{"formula": "α-WSi2", "case": "300 K", "xc": "DFT (r2SCAN)", "remark": "metallic, and in good metals electrons carry most of the heat; the lattice part leaves out scattering by electrons, so may be too high", "electronic thermal conductivity κ_e at 300 K estimated using the Wiedemann-Franz law [W m⁻¹ K⁻¹]": 71, "lattice thermal conductivity along the a axis [W m⁻¹ K⁻¹]": 26, "lattice thermal conductivity κ_l in the b direction [W m⁻¹ K⁻¹]": 26, "κ_lat (c axis) [W m⁻¹ K⁻¹]": 37, "experimental value": "thermal conductivity 46 W/(m K) (298 K), thermal conductivity 45 W/(m K) (tetragonal)"}
{"formula": "Sn4CaTe5", "sg": "I4/mmm", "case": "conduction electrons", "xc": "r²SCAN + spin-orbit coupling", "remark": "The undoped crystal's own electrons and holes change the coefficient by 10 μV/K or more up to 10¹⁹ per cm³ at 600 K and up to 10²⁰ at 900 K, and the second set's often at heavier doping and lower temperature too. Those values, of which some even have their sign reversed, hang on the gap, and on giving electrons and holes the same relaxation time. r2SCAN usually makes a gap too narrow. HSE06 gives these bands a gap of 0.32 eV", "max. power factor/τ (T = 300 K) [×10¹⁰ W/(m K² s)]": 17, "max. power factor/τ (T = 600 K) [×10¹⁰ W/(m K² s)]": 67, "max. power factor/τ (T = 900 K) [×10¹⁰ W/(m K² s)]": 140}
{"formula": "CoSbAsO6", "sg": "P-31c", "xc": "r²SCAN+U and HSE06", "ε_∞": 3.85, "ionic contribution to the dielectric constant": 6.74, "index of refraction (n)": 1.96, "Δn": 0.156, "electronic zero-frequency reflectivity R(0)": 0.105, "α_e [Å³ per formula unit]": 11.3}
{"formula": "AlInMnTe4", "sg": "I-4", "xc": "r²SCAN+rVV10 and PBEsol+U", "peak electromechanical coupling k² of the shear thickness mode [%]": 0.5, "max. e31,f (clamped film) [C/m²]": 0.12, "largest energy harvesting figure of merit e_31,f²/ε [GPa]": 0.14}